Crystal  Symmetry  Case  Functional  Remark  E_f [eV]
tetragonal ordered ZnS₀.₂₅Se₀.₂₅Te₀.₅  I4̄, no. 82  neutral Te(S), 32-atom cell, chemical potentials of the pure elements  PET-MAD-S 1.6 (machine-learned potential)  -  0.93
Ti2NbGe2  P4/mbm  neutral Ge vacancy, 40-atom cell, from the pure elements  SevenNet-0 (machine-learned potential)  -  2.52
MgZn6Ga2  Immm  neutral Mg interstitial, 27-atom cell, from the pure elements  PET-OMat-S (machine-learned potential)  doubtful: a label or description may not fit the structure that was computed  -0.07
trigonal La₃RhIn₃Si₂  P31m, no. 157  neutral V(Si), 27-atom cell, chemical potentials of the pure elements  r²SCAN+SOC  -  1.48
tetragonal Y₂RhPd  P4/mmm, no. 123  neutral V(Y), 32-atom cell, chemical potentials of the pure elements  r²SCAN+SOC  doubtful: it includes the strain energy of another functional's geometry  2.71
tetragonal Pd₅Au₂Al  I4/mmm, no. 139  neutral V(Al), 32-atom cell, chemical potentials of the pure elements  PET-OMat-S (machine-learned potential)  -  3.83
triclinic PbCdSn₂Se₄  P1̄, no. 2  neutral Pb(Se) (next to 2 Cd, 1 Pb and 3 Sn), 32-atom cell, chemical potentials of the pure elements  DFT-LDA  doubtful: it includes the strain energy of another functional's geometry  2.03
orthorhombic VCl₂I  Amm2, no. 38  neutral Iᵢ, 32-atom cell, chemical potentials of the pure elements  r²SCAN+D3(BJ)  -  1.45
NbRu3Al2  P4/mmm  neutral Nb vacancy, 24-atom cell, from the pure elements  DFT (PBEsol)  doubtful  4.22
inverse Heusler Fe₂NiGa  -  neutral Fe(Ga), 32-atom cell, chemical potentials of the pure elements  DFT (PBEsol)  -  0.91
BaCuAs  P213  neutral Ba interstitial, 24-atom cell, from the pure elements  r2SCAN meta-GGA  -  3.98
ZrPtSSe3  Pm  neutral S-on-Se antisite (site 3 of 3), 24-atom cell, from the pure elements  r²SCAN+D3(BJ)  -  -0.37